DFT results

formula & space group & case & theory & remark & result \\
\hline
N(CH$_{3}$)$_{2}$ adlayer on the Al-terminated γ-TiAl(110) surface & - & supercell area of 1.37 nm² & rev-vdW-DF2 & - & φ (coverage 0.7 nm⁻²) 3.93 eV; average QTAIM (Bader) charge per adsorbate at 0.7 nm⁻² -0.94 e; φ (coverage 1.5 nm⁻²) 3.66 eV; average QTAIM (Bader) charge per adsorbate at 1.5 nm⁻² -0.95 e; φ (coverage 2.2 nm⁻²) 3.44 eV; average QTAIM (Bader) charge per adsorbate at 2.2 nm⁻² -0.95 e \\
appearance of O⁺ from gaseous SnO(OH) under electron impact (co-products: Sn(OH) + 2 e⁻) & - & - & r²SCAN-D4//ωB97X-D3(BJ) & not checked against measurements & thermochemical threshold at 0 K 17.41 eV \\
clean Ru(0001) & - & MoO2Cl2 adsorbed on a full inhibitor layer of trimethoxy(propyl)silane (bound by Si(nPr)(OMe)3 → SiC6H15O3* + ½ H2; 1.9 per nm²), less one molecule per cell,, surface cell area 1.57 nm² & optB88-vdW//r²SCAN+rVV10 & not checked against measurements & molecular adsorption energy (negative if bound) -2.95 eV \\
Cl adatom on freestanding monolayer 1T-HfSe$_{2}$ & - & - & dielectric-dependent range-separated hybrid r²SCAN & such values missed their lab check & (+1/−1) level relative to the valence band maximum 0.62 eV; (+1/−1) level's depth below the conduction band minimum 1.43 eV; defect level ε(+1/-1) with respect to the vacuum level -5.87 eV \\
amorphous mixed oxide of indium, gallium and zinc in the atomic proportions 3:1:2 & - & free of defects & HSE06 ΔSCF on r²SCAN geometries & such values missed their lab check; a learned potential made the glass & change in the mean binding-energy difference O 1s less Ga 2p (relative to crystalline β-Ga2O3, mean over 7 quenched samples) -0.39 eV; change in the mean binding-energy difference O 1s less Ga 2p (relative to crystalline β-Ga2O3, lowest of 7 quenched samples) -0.48 eV; change in the mean binding-energy difference O 1s less Ga 2p (relative to crystalline β-Ga2O3, highest of 7 quenched samples) -0.30 eV; 1σ dispersion over 7 quenched configurations of the change in the site-averaged BE difference, O 1s minus Ga 2p 0.07 eV; change in the mean binding-energy difference O 1s less In 3d (relative to crystalline In2O3, mean over 7 quenched samples) -0.01 eV; change in the mean binding-energy difference O 1s less In 3d (relative to crystalline In2O3, lowest of 7 quenched samples) -0.08 eV \\
a free-standing (001) film of 8 cation layers cut from monoclinic (P21/c) ZrO2 & - & bare & HSE06 on r²SCAN+rVV10 geometries & not checked against measurements; the k-mesh can miss a band edge & EA (bulk band edge, mean of both faces) 3.09 eV \\
Si(001)-2×1 surface with a single subsurface C atom beneath the reactive site, otherwise clean & - & reaction SiH2Cl* → SiH2* + Cl* (decomposition of an adsorbed fragment; the group's Cl moves to a surface Si atom that is two bonds from its site, and its Si atom bonds to a surface Si atom that is two bonds from its site) at the two atoms of one dimer (Si-SiH2Cl and Si-Cl), 2.36 nm² supercell & r²SCAN+rVV10 & not checked against measurements & ΔE$_{r}$ (product at best site found) -1.17 eV \\
reaction Ni(tmeda)Cl2* → Ni(tmeda)Cl* + Cl* on Ni/Si-terminated NiSi(111) & - & tmeda: tetramethylethylenediamine & harmonic transition-state theory on RPBE//rev-vdW-DF2 & may be bound too weakly, as this method favours another spin; it probably has a faster way to split; further bonds break past the saddle & 200 °C forward rate constant, log10(k/s⁻¹) 12.0; 300 °C forward rate constant, log10(k/s⁻¹) 12.1; 400 °C forward rate constant, log10(k/s⁻¹) 12.2; 300 °C reverse rate constant per site at unit coverages, log10(k/s⁻¹) -2.6; log10 of the reactive sticking coefficient at 300 °C -1.1 \\
the gas-phase reaction SiBr2I2 → SiBr2I + I & - & - & a collision-limit estimate on ωB97M(2)//PBE0-D3(BJ) with Lindemann falloff & not checked against measurements & log10(k$_{max}$ / s⁻¹) at 300 °C in 100 Pa N$_{2}$, with k$_{max}$ an upper bound on the rate constant -10.3 \\
gaseous C2F3Cl⁻ & - & doublet, anion of: chlorotrifluoroethylene & ωB97X-D3(BJ) & - & minimum C-F bond length 1.339 Å; longest C–F bond length 1.358 Å; C–C separation 1.317 Å; C-Cl bond distance 2.419 Å \\
clean Mo(110) & - & reaction Mo(NtBu)2(NMe2)2 → Mo(NtBu)(NMe2)2* + NtBu* (Mo(NtBu)2(NMe2)2 = bis(tert-butylimido)bis(dimethylamido)molybdenum), A = 1.54 nm², P = 10 Pa & transition-state theory on rev-vdW-DF2//r²SCAN+rVV10 & this method missed its lab check on sticking probabilities & E$_{a}$(from adsorbed state, 250 °C) in the Arrhenius rate law 0.47 eV; log10 k$_{fwd}$ (k$_{fwd}$ in s⁻¹, adsorbed reactant) at 250 °C 9.2; log10 k$_{r}$ (reverse reaction, k$_{r}$ in s⁻¹) at 250 °C 1.0; log10 of the probability of reaction per gas-surface collision at 250 °C 0.0 \\
amorphous ternary oxide containing indium and gallium in a mole ratio of 1 to 2 & - & O atom (bonded to 3 In and 1 Ga at 1.94 to 2.27 Å), no defects, quench #2 & HSE06 on r²SCAN geometries & such values missed their lab check; a learned potential made the glass & NQCC C_Q for ¹⁷O -2.25 MHz \\
amorphous SiO2 of ordinary density, built by bond switching & - & reaction Si-O + NH3 → Si-NH2 + H-O of one molecule with one Si-O bond, at one 1.63 Å bond picked for a low transition state, with the attacked Si bonded to 4 O, and the leaving O to 2 Si at an angle of 133° to the bond & r²SCAN+rVV10 & not checked against measurements; the glass is a bond-switching model; other bonds change too & energy of the pre-reaction complex relative to the gas-phase molecule and the bare glass -0.57 eV \\
cubic Ir & #225 & interstitial chlorine (Cl$_{i}$), Cl absorbed from Cl$_{2}$ gas into its preferred site, coordinated to 4 Ir & RPBE on rescaled r²SCAN geometries & not checked against measurements; the small cell strains the interstitial, raising its energy & E$_{sol}$ (no ZPE) 8.24 eV; E$_{sol}$ incl. r2SCAN ZPE 8.32 eV \\
amorphous In-Ga-Zn oxide (In:Ga:Zn = 2:2:1) & - & Zn atom (neighbours O at 1.98, 1.99 and 2.23 Å; H at 1.65 Å; nearest metal Ga at 3.10 Å; 1.65 Å from the defect) at interstitial H (charge -1; as H on metal; nearest metals Zn at 1.6 Å, In at 2.0 Å, In at 3.3 Å, Ga at 3.4 Å and In at 3.6 Å) & HSE06 ΔSCF on r²SCAN geometries & not checked against measurements; a learned potential made the glass; usually not the lowest form at this charge; includes a lasting rearrangement of the glass; without the cell's charged background, about 0.2 eV higher per unit of positive charge & Zn 2p binding energy relative to the average for zinc in the defect-free film 0.31 eV \\
reaction CH$_{2}$C(O)CHC(C)O* + O* → CHC(O)CHC(C)O* + OH* on the Rh(211) surface & - & - & RPBE//rev-vdW-DF2 & not checked against measurements & ΔE$_{rxn}$ (species adsorbed separately) 0.25 eV \\
aqueous-phase reaction of HF$_{2}$⁻ with Ge(OH)$_{3}$-GeH$_{3}$ (Ge cluster model) that breaks the Ge-Ge bond & - & 1 M etchant, 3 more waters treated explicitly, associative channel & B3LYP-D4/C-PCM & this method missed its lab check; ωB97M-V's barriers for Ge and SiGe are far above those from measured etch rates & Gibbs free energy rise ΔG (25 °C, between the two barrier-defining points of ωB97M-V) 156.5 kJ mol⁻¹ \\
tetragonal MoSi$_{2}$ & #139 & free-standing 0.58 nm diameter [110] nanowire, periodic Mo$_{3}$Si$_{6}$ cell of 9 atoms, current parallel to the wire, at 300 K & DFT-r2SCAN & not checked against measurements; partly reconstructed from the ideal cut & ballistic conductance for a Fermi level shift of -0.2 eV 2.39 G₀; ballistic conductance for a Fermi level shift of -0.1 eV 0.466 G₀; ballistic conductance for a Fermi level shift of +0.1 eV 0.513 G₀; ballistic conductance for a Fermi level shift of +0.2 eV 1.99 G₀ \\
reactant complex (RC) for the abstraction ScBr$_{3}$(g) + H(g) → ScBr$_{2}$(g) + HBr(g) & - & multiplicity = 2 & ωB97M-V//ωB97X-D3(BJ) & not checked against measurements & enthalpy at 298 K with respect to the infinitely separated reactants -28.6 kJ mol⁻¹ \\
gas-phase MoF$_{6}$ + SiH$_{3}$ abstraction product complex before separation into MoF$_{5}$ and SiH$_{3}$F & - & multiplicity = 2 & ωB97M-V//ωB97X-D3(BJ) & not checked against measurements & enthalpy at 298 K with respect to the infinitely separated reactants -329.2 kJ mol⁻¹ \\
adsorbed CH$_{2}$NH on Al/Rh-terminated RhAl(110) & - & - & detailed balance with unit sticking on optB88-vdW//rev-vdW-DF2 & the same calculation in rev-vdW-DF2 missed its lab check on binding energies & log10 of the desorption rate constant in s⁻¹ at 200 °C 4.3; log10 of the desorption rate constant in s⁻¹ at 300 °C 6.6; log10 of the desorption rate constant in s⁻¹ at 400 °C 8.2 \\
the reaction CHNC(CH3)NC* → CNC(CH3)NC* + H* on Co(0001) & - & - & RPBE//rev-vdW-DF2 & - & E$_{a}$ from the adsorbed reactant 0.07 eV \\
reaction Ni(iPr-amd)* + H* → Ni* + HiPr-amd* on Ni-terminated δ-Ni2Si(100) (axes b < a < c) & - & HiPr-amd: N,N'-diisopropylacetamidine, iPr-amd: N,N'-diisopropylacetamidinate & harmonic transition-state theory on rev-vdW-DF2 & this method missed its lab check on barriers; the saddle is only one stage's, and another may be higher; DFT didn't follow the whole path & common logarithm of the rate constant of the forward reaction in s⁻¹ per site, at 200 °C and unit coverages 2.5; common logarithm of the rate constant of the forward reaction in s⁻¹ per site, at 300 °C and unit coverages 4.5; common logarithm of the rate constant of the forward reaction in s⁻¹ per site, at 400 °C and unit coverages 5.9; 300 °C reverse rate constant per site at unit coverages, log10(k/s⁻¹) 6.0 \\
cubic MgO & #225 & cleavage on the (110) plane, separated between two adjacent mixed Mg–O layers, originally 1.48 Å apart & DFT-r2SCAN & - & rigid-body separation energy E$_{sep}$ at a crack opening of 1.05 Å 3.070 J m⁻²; rigid-body separation energy E$_{sep}$ at a crack opening of 1.4 Å 3.892 J m⁻²; rigid-body separation energy E$_{sep}$ at a crack opening of 1.9 Å 4.621 J m⁻²; rigid-body separation energy E$_{sep}$ at a crack opening of 2.6 Å 5.100 J m⁻²; rigid-body separation energy E$_{sep}$ at a crack opening of 3.6 Å 5.321 J m⁻²; unrelaxed cleavage energy at full separation 5.388 J m⁻² \\